## Sn₃GeO₈ (space group Immm), ε_biax = +0.5% in the (100) plane
HSE06@PBE results
calculated smallest direct gap: 2.732 eV

## MgIn₂GeO₆ (space group P-6m2), external pressure of 4 GPa
HSE06@PBE results
calculated smallest direct gap: 2.021 eV

## SiGe (space group P3m1)
DFT-LDA results
calculated smallest direct gap: 0.256 eV

## Sn₂Si₃Ge₅ (space group I-4m2), biaxially strained by +2.4% in the (001) plane, cell otherwise fixed
rSCAN results
calculated smallest direct gap: 0.193 eV

## BaSrNBr (space group R3m)
LAK results
calculated smallest direct gap: 1.852 eV

## Ge2SiN4 (space group I-42d)
HSE06@PBE results
calculated smallest direct gap: 4.193 eV

## W₃TeO₁₂ (space group Cm), external pressure of 5 GPa
HSE06@PBE results
calculated smallest direct gap: 2.946 eV

## MgCd2Se2Te (space group P3m1)
HSE06@PBE results
calculated smallest direct gap: 1.390 eV

## Pb₃ZrHf₂O₉ (space group P4/mmm)
HSE06 hybrid DFT results
calculated smallest direct gap: 3.500 eV

## NaH₂OCl (space group Cmcm)
DFT (PBE) results
calculated smallest direct gap: 5.269 eV

## SrMnSbF (space group P4/nmm)
DFT (PBEsol) results
calculated smallest direct gap: 0.505 eV

## orthorhombic NaBF₄
HSE06 hybrid DFT results
calculated smallest direct gap: 10.57 eV